Simulation summary

crystal  symmetry  functional  enthalpy of formation [eV atom⁻¹]
SrHf2O5  #70  r²SCAN  -3.69
BaGa5Si3  #57  r²SCAN  -0.20